First-principles data

NbV3Ni8 (Immm), +1% biaxial strain in the (001) plane, other dimensions held by HSE06 hybrid DFT → density of states within about 0.4 eV of the Fermi level 0.370 states/eV per atom, energy relative to the unstrained cell 3.883 meV/atom, mean in-plane stress, positive in tension 5.184 GPa